Formula & Symmetry & Case & Theory & Substitution energy E_sub [eV] \\
\hline
rhombohedral In₇Te₁₀ & R32 & Mo substituting for In (site 1 of 3), 1 out of 14 & PBEsol & 3.29 \\